{"compound": "reaction Ru(acac)2(CO)2* → Ru(acac)(CO)2* + acac* on Al-terminated RuAl(100) precovered with 14.9 Al per nm²", "system": "1.61 nm² cell, acac: acetylacetonate", "method": "harmonic transition-state theory on optB88-vdW//rev-vdW-DF2", "remark": "the same calculation in rev-vdW-DF2 missed its lab check on clean surfaces' barriers; the program warned about an electronic state; an adsorbed state may be short-lived; the layer is metastable; DFT didn't follow the whole path; may be too fast, as any rise to the separated fragments isn't counted", "log10 of the forward rate constant in s⁻¹ (200 °C)": 8.7, "log10 of the forward rate constant in s⁻¹ (300 °C)": 9.5, "log10 of the forward rate constant in s⁻¹ (400 °C)": 10.0}
{"compound": "the first transition state in the aqueous cleavage of the Si-N bond of Si(CH3)(OH)2-NHSiH3 (a cluster model of SiCN) by HF with H3PO4", "system": "3 further explicit waters, etchant at 1 mol/L, its parts already together, associative path; at this point: Si-F forms and H transfer", "method": "ωB97M-V/SMD//B3LYP-D4", "Si-N Wiberg bond order (bond to the leaving group)": 0.50, "intrinsic atomic orbital charge on the central Si [e]": 1.78, "intrinsic atomic orbital charge on the leaving N [e]": -0.95, "Si-F Wiberg bond order (forming bond)": 0.17}
{"compound": "gaseous c-Si5H10", "system": "name: cyclopentasilane", "method": "binary-encounter-Bethe (BEB) theory on G0W0 levels//ωB97X-D3(BJ)", "remark": "not checked against measurements", "total electron-impact ionization cross section at 70 eV [Å²]": 22.0, "total electron-impact ionization cross section at 100 eV [Å²]": 20.1, "total electron-impact ionization cross section at 200 eV [Å²]": 14.5, "total electron-impact ionization cross section at 500 eV [Å²]": 7.86, "total electron-impact ionization cross section at 1000 eV [Å²]": 4.62}
{"compound": "reaction Al(C2H5)(hfac)* → Al(C2H5)* + hfac* on Al/Cu-terminated θ-CuAl2(101)", "system": "hfac: hexafluoroacetylacetonate", "method": "r2SCAN+rVV10//rev-vdW-DF2", "remark": "the same calculation in rev-vdW-DF2 missed its lab check; the surface itself rearranges", "activation barrier from the adsorbed reactant [eV]": 1.39}
{"compound": "gaseous SbCl3(OMe2)", "system": "name: trichloro(dimethyl ether)antimony", "method": "binary-encounter-Bethe (BEB) theory on G0W0 levels//ωB97X-D3(BJ)", "remark": "this method missed its lab check", "peak total electron-impact ionization cross section [Å²]": 22.7}
{"compound": "cleavage of the Ge–O bond by H3PO4 in water for the Ge(OH)3-OGe(OH)3 cluster model of GeO2", "system": "associative pathway, 6 additional explicit waters, etchant concentration 1 mol/L", "method": "ωB97M-V/SMD//B3LYP-D4", "remark": "this method missed its lab check", "Gibbs energy of the reactant complex relative to the separated reactants (25 °C) [kJ/mol]": 14.6, "Gibbs energy of the first transition state relative to the separated reactants (Ge-O forms, 25 °C) [kJ/mol]": 40.5, "Gibbs energy of the first intermediate relative to the separated reactants (adduct, 25 °C) [kJ/mol]": 31.2, "Gibbs energy of the second intermediate relative to the separated reactants (adduct, 25 °C) [kJ/mol]": 26.9, "Gibbs energy of the product complex relative to the separated reactants (25 °C) [kJ/mol]": 5.6}
{"compound": "ruthenium", "space_group": "P63/mmc", "system": "Mn solute atom at the (0001) surface, stepped (01-19), unreconstructed, step type: A (close-packed, square microfacet), step sequence: alternating A/B, avg. terrace width: 10.5 Å, Mn line density: 1 per 8.1 Å of step, Mn adatom site: terrace hcp hollow", "method": "RPBE on rescaled PBEsol geometries", "magnetic moment of Mn [μB]": 3.8}
{"compound": "the gas-phase dissociative electron attachment e⁻ + SiCl3(hfac) → SiCl3 + hfac⁻", "system": "hfac: hexafluoroacetylacetonato", "method": "B2GP-PLYP-D3(BJ)//ωB97X-D3(BJ)", "remark": "not checked against measurements", "thermochemical threshold energy at 0 K [eV]": 0.19}
{"compound": "amorphous 1:2:1 indium-gallium-zinc oxide", "system": "O atom (bonded to 3 Ga; 3.62 Å from the defect) at an O vacancy holding one H (charge +1; as H on metal; the missing O was bonded to 1 In, 1 Ga and 1 Zn; nearest metals Ga at 1.8 Å, Zn at 2.3 Å, In at 2.6 Å, Ga at 3.2 Å and Zn at 3.3 Å)", "method": "r²SCAN", "remark": "such values missed their lab check; a learned potential made the glass", "quadrupole coupling C_Q of ¹⁷O [MHz]": 5.05, "field-gradient asymmetry η": 0.59}
{"compound": "(0001) face of wurtzite-structure ZnO after hydroxylation, carrying 5.6 OH bridges per nm²", "system": "C atom (in C3H9O3Sn; bonded to 3 H and O; one of 3 alike) of the adsorbed product of the step O-H* + Sn(OMe)4 → O-Sn(OMe)3* + MeOH, coverage = 0.92/nm2", "method": "HSE06 ΔSCF on r2SCAN+rVV10 geometries", "remark": "its lab check passed, but had no case like this; the slab has an unscreened polarization field; the slab's own field lowers the top's lines by roughly 0.2 eV against the substrate's; the product may have lower forms", "core-level C 1s binding energy (from the vacuum level of the adsorbate-free surface, calibrated to one measured line) [eV]": 289.56}
{"compound": "gaseous La(NH2)(OEt)2⁺", "system": "doublet, cation of: amidodiethoxolanthanum", "method": "ωB97X-D3(BJ)", "zero-point energy [eV]": 4.433}
{"compound": "a-InZnO (In:Zn = 1:2)", "system": "O atom (of a hydroxyl; neighbours Zn at 2.02 Å (which has 4 O), In at 2.15 Å (6 O), In at 2.26 Å (6 O); H at 1.003 Å; 1.0 Å from the defect) at interstitial H (charge +1; as a hydroxyl; nearest metals Zn at 2.2 Å, Zn at 2.5 Å, In at 2.6 Å, In at 2.6 Å and In at 2.8 Å), convolved with a 1 eV broadening function, energies calibrated on the observed peak of ZnO", "method": "r2SCAN with a full core hole", "remark": "such values missed their lab check; a learned potential made the glass", "onset of the O K-edge absorption (where the cross-section reaches 0.25 Mb) [eV]": 533.49, "centroid of the O K-edge absorption (over 528 to 548 eV) [eV]": 539.68, "peak energy of the O K-edge absorption (1st of 2 peaks) [eV]": 534.8, "peak energy of the O K-edge absorption (2nd of 2 peaks) [eV]": 539.1}